Task: estimate the transition-state theory on rev-vdW-DF2//r2SCAN+rVV10 result for the reaction [C6H17N2Si]* + Mo(C6H6)2 → [C6H17N2Si]Mo(C6H6)* + C6H6 at a full inhibitor layer of bis(dimethylamino)dimethylsilane (bound by SiMe2(NMe2)2 → SiC6H17N2* + ½ H2; 2.0 per nm²) on clean Mo(110) (1.54 nm² surface unit cell, gas-phase pressure of 10 Pa) (remark: not checked against measurements; a spectator ligand has slipped on or left its metal; from a constrained structure, not a true saddle; with estimated vibrations).
Answer: base-10 logarithm of the unimolecular rate constant from the adsorbed state in s⁻¹ at 250 °C -10.7

Q: What does r2SCAN+rVV10 give for an unsupported 5-cation-layer ZrO2 (111) slab cleaved from the centrosymmetric orthorhombic Pbcn phase (indexed with a = 5.0 Å, b = 5.6 Å, c = 5.2 Å, no adsorbates) (remark: not checked against measurements; the Pbcn crystal isn't quite a minimum; it may have no barrier to the lower form; only metastable)?
A: The surface energy (mean of both faces) is 1.53 J/m^2, the energy measured from that of the bulk P21/c monoclinic structure is 604.1 meV per cation, the relative energy (vs. this slab's lowest-energy structure found) is 87 meV per cation and the magnitude of the vacuum potential step across the slab is 0.01 eV.

Task: estimate the r2SCAN+rVV10 result for anatase TiO2 with 1 Pb for Ti and 1 O vacancy in 12 formula units (lowest arrangement found, stress-free, space group P1) (remark: not checked against measurements; the anatase cell is partly reconstructed).
Answer: average bond length d_av of Ti 1.923 angstrom, shortest Ti–ligand distance 1.757 angstrom, Ti effective coordination number 5.4, maximum displacement d_max of Ti from its ideal site 0.86 angstrom, average bond length d_av of Pb 2.317 angstrom and shortest Pb–ligand distance 2.201 angstrom

Task: estimate the transition-state theory on CCSD(T)//PBE0-D3(BJ) result for the gas-phase reaction B(OEt)3 + HF → BF(OEt)2 + EtOH (remark: not checked against measurements; the barrier from the reactants' complex may be much higher).
Answer: log10 of the reaction frequency per molecule (s⁻¹) in 100 Pa of co-reactant at 200 °C -5.7, log10 of the reaction frequency per molecule (s⁻¹) in 100 Pa of co-reactant at 300 °C -4.3 and log10 of the reaction frequency per molecule (s⁻¹) in 100 Pa of co-reactant at 400 °C -3.2

Q: What does RPBE-D3//r2SCAN+rVV10 give for XeF2 on the fully Si–H terminated Si(110) surface (coverage 0.80 per nm², reacted: split into Xe (unbound) and 2 × F (on Si), 2 Xe-F bonds opened) (remark: not checked against measurements; other products may be lower)?
A: The energy of reactive adsorption from the gas phase, negative for exothermic adsorption is -5.94 eV.

Task: estimate the DFT-LDA result for perovskite BaZrO3 ((001) film at +2% biaxial strain, space group Fmmm, pseudocubic axes a ≤ b) (remark: the same calculation in PBEsol on the r2SCAN+rVV10 structure missed its lab check; its symmetry isn't settled).
Answer: optical dielectric constant ε_opt (E ∥ a) 4.96, optical dielectric constant along the b axis 4.90 and high-frequency dielectric constant along c 4.93

Q: What does PBEsol on rescaled r2SCAN geometries give for the V_Al–H complex in cubic Ni3Al (Pm-3m, cubic) (H coordinated to 5 Ni, one Ni atom shifted from its own site onto the Al sublattice) (remark: not checked against measurements; run without spin, though r2SCAN would give the crystal moments; run without spin, though it lies lower with spin)?
A: The binding energy of interstitial hydrogen to the vacancy excluding ZPE (positive for attraction) is 0.33 eV and the H–vacancy binding energy (relative to interstitial H, positive for attraction, with r2SCAN ZPE correction) is 0.34 eV.

Task: estimate the scalar-relativistic ωB97M-V result for an isolated pair of neutral F and Ga atoms (lowest electronic state found, relative to the separate atoms) (remark: not checked against measurements).
Answer: V(r = 0.15 Å) 9414.6 eV, V(r = 0.2 Å) 5363.9 eV, V(r = 0.25 Å) 3399.0 eV, V(r = 0.3 Å) 2280.8 eV, V(r = 0.35 Å) 1535.4 eV and V(r = 0.4 Å) 1058.5 eV

Q: What does r2SCAN with HSE06 band edges give for the Ti_i defect in monoclinic ordered Ga0.125Al0.875N (Cm, monoclinic) (ordered alloy, at the chemical-potential limit that minimizes the defect formation energy, μ_Ti = -2.6 eV referenced to the element) (remark: a lower state may be missing; not checked against measurements)?
A: The defect formation energy of the +2 charge state for E_F at the valence band edge is 2.72 eV, the defect formation energy of the +1 charge state for E_F at the valence band edge is 6.42 eV, the defect formation energy of the 0 charge state for E_F at the valence band edge is 10.46 eV, the defect formation energy of the -1 charge state for E_F at the valence band edge is 15.14 eV, the defect formation energy of the -2 charge state for E_F at the valence band edge is 19.96 eV and the defect formation energy of the -3 charge state for E_F at the valence band edge is 25.96 eV.

Q: What does LAK on r2SCAN geometries give for a Zn atom (bonded to 4 O; 3.76 Å from the defect) at interstitial H (charge +1; as a hydroxyl; nearest metals Zn at 2.3 Å, Ga at 2.4 Å, In at 2.5 Å, In at 2.8 Å and Zn at 3.0 Å) in amorphous InGaZnO4 generated with a cooling rate of 3 K/ps (remark: such values missed their lab check; a learned potential made the glass; includes a lasting rearrangement of the glass)?
A: The ⁶⁷Zn C_Q is -21.1 MHz.

Task: estimate the B2GP-PLYP-D3(BJ)//ωB97X-D3(BJ) result for dissociative electron ionisation of an isolated GaFCl2 molecule giving neutral GaFCl, Cl⁺ and 2 outgoing electrons (remark: not checked against measurements).
Answer: thermochemical threshold at 0 K 16.98 eV

Q: What does transition-state theory on r2SCAN+rVV10 give for one CO2 molecule in Si30C10O55H30 supercell representing OSG (SiCOH) with 1 terminal methyl per 3 Si (one cell, at the bottleneck, ring composition Si11O11, d(center–nearest atom, pristine glass) = 1.64 Å, contact d_min = 2.38 Å (O···H)) (remark: not checked against measurements; the glass is a bond-switching model; uncertain by an order of magnitude or more; a real film may be far more permeable)?
A: The log_10 of the 200 °C dilute-gas permeability through that cell, expressed in mol s⁻¹ m⁻¹ Pa⁻¹ is -17.7 and the log_10 of the 400 °C dilute-gas permeability through that cell, expressed in mol s⁻¹ m⁻¹ Pa⁻¹ is -16.8.

Q: What does PBEsol + dilute-defect thermodynamics give for RhSi (P213) (0.2 at.% excess Si) (remark: the same calculation in r2SCAN missed its lab check on diffusion in compounds)?
A: The effective activation energy for Rh vacancy-mediated diffusion at 300 °C (formation + migration) is 2.87 eV, the effective activation energy for Si vacancy-mediated diffusion at 300 °C (formation + migration) is 3.44 eV, the effective activation energy for diffusion via the Rh antisite-vacancy pair at 300 °C (formation + migration) is 8.05 eV, the E_a = E_f + E_m for diffusion by the Rh interstitial mechanism at 300 °C, effective value is 6.69 eV and the E_a = E_f + E_m for diffusion by the Si interstitial mechanism at 300 °C, effective value is 4.48 eV.

Q: What does ωB97M(2)//PBE0-D3(BJ) give for the gas-phase reaction Hf(OMe)4(C2H4) → Hf(OMe)4 + C2H4 (remark: not checked against measurements; a ligand is only loosely held)?
A: The enthalpy of bond dissociation at 298 K is 9.6 kJ/mol.

Task: estimate the r2SCAN meta-GGA result for an O atom (bonded to 1 In and 2 Zn; 2.62 Å from the defect) at interstitial H (charge -1; as a hydroxyl; nearest metals Zn at 2.2 Å, In at 2.4 Å, In at 2.6 Å, Ga at 2.7 Å and Zn at 3.2 Å) in amorphous In-Ga-Zn oxide (In:Ga:Zn = 4:1:1) (remark: not checked against measurements; a learned potential made the glass; the structure isn't a minimum in HSE06; metals trap two of the electrons, and in HSE06 such forms are almost never as stable as charge +1; includes a lasting rearrangement of the glass; without the cell's charged background, about 0.2 eV higher per unit of positive charge; with the core hole its sign may differ).
Answer: initial-state oxygen 1s core-electron binding energy minus its mean value in the film without defects -0.48 eV and initial-state O 1s core-level shift (CLS) from the same atom's binding energy in the pristine structure -0.16 eV

Q: What does DFT (PBEsol) give for the band of the wag of CH2 bonded to C and N (mixed with the umbrella of CH3 bonded to C; 2 modes per cell) at the reacting site before the step O-H* + O-Hf(NEtMe)3* → (O)2Hf(NEtMe)2* + HNEtMe (earlier: Hf(NEtMe)4 binds at O-H and loses NEtMe as HNEtMe) on amorphous SiO2 surface carrying 4.1 × 10¹⁴ OH/cm² (A_cell = 1.5 nm²) (remark: such values missed their lab check in r2SCAN+rVV10; one small patch, and a learned potential made the glass)?
A: The harmonic vibrational frequency (intensity-weighted average) is 1314 cm⁻¹.